Computed values

isolated Ru adatom on Mo(110) whose top layer contains Ti at a fraction of 1/4
functional: r²SCAN+rVV10
remark: the added element's arrangement is assumed
nearest Mo neighbor distance at the minimum-energy binding site: 2.37 Å
height h at the preferred adsorption site, above the top atom of the clean surface: 1.71 Å
net Bader charge at the lowest-energy adsorption site: -0.74 e
size of the adatom's Hirshfeld spin moment at its lowest-energy binding site: 0.00 μ_B